Simulation summary

The point defect Na_In in bixbyite In2O3 (space group No. 206) (charge -1, spin 1/2, on the In site with 6 O at a mean 2.18 Å, about C1 symmetry, nucleus: In with 6 O at 2.15 to 2.22 Å, 4.54 Å from the atom with the most spin) was studied in HSE06 (remark: this charge is never the stable one), where its quadrupolar coupling constant CQ of ¹¹⁵In equals 152 MHz, its ηQ equals 0.28, its local spin population from Voronoi analysis equals 0.000 electrons, its s contribution to the site's PAW-sphere spin magnetisation equals -0.001 electrons and its d-projected spin magnetization within the atom's PAW sphere equals 0.001 electrons.